First-principles data

formula  method  remark  result
In2Si2O7 (110) with a tetragonal GeO2 (100) overlayer  r2SCAN+rVV10  -  work of separation 0.30 J m-2; shortest interfacial contact distance 2.51 Å; potential step due to the interface dipole -0.36 eV
cubic CdSe (110) with a NbP (101) overlayer  r2SCAN+rVV10  -  shortest interfacial contact distance 2.58 Å; potential step due to the interface dipole 0.06 eV
P42/mnm SnO2(100) on P41212 SiO2(001)  r2SCAN+rVV10 with HSE06 band edges  -  VBO (SnO2 − SiO2) 0.09 eV; CBO (SnO2 − SiO2) -4.62 eV
SnS2 (0001) with a TiSi (001) overlayer  r2SCAN+rVV10  -  shortest interfacial contact distance 2.17 Å; potential step due to the interface dipole -1.48 eV
interface between Au (111) and Li2SiO3 (100)  r2SCAN+rVV10  this method failed a lab check: a work of adhesion's change between two substrates  work of separation 0.51 J m-2; effective work of adhesion min(W_sep, 2γ_metal) 0.51 J m-2; Young–Dupré contact angle 126 °
α-FeSi2 on AlGaSb2(001)  DFT (r2SCAN)  -  specific interface energy γi 1.47 J m-2
crystalline AgW/a-ZrO2 interface, interfacial oxygen 7 nm⁻²  DFT (r2SCAN)  a learned potential made the glass  work function of the separated electrode 5.274 eV; work of separation W_sep without relaxation 2.059 J m-2
Pt2Si3 (0001) with a Ni (111) overlayer  r2SCAN+rVV10  -  work of separation 3.66 J m-2; shortest interfacial contact distance 2.16 Å; contact potential difference V_CPD 0.42 eV